Within TASK, an In vacancy near the interface of Al2O3 on cation-terminated In0.5Ga0.5As(001) (0.3 Å into the In0.5Ga0.5As from interface 2, the lower cation-terminated (001) face of In0.5Ga0.5As against Al2O3, at a site bonded to 2 As + 3 O) (remark: one site in one model; a metastable level in HSE06; includes a wider rearrangement of the stack; the same calculation in HSE06 missed its lab check) is found to have a -2/-3 CTL relative to the In$_{0.5}$Ga$_{0.5}$As VBM of 0.71 eV.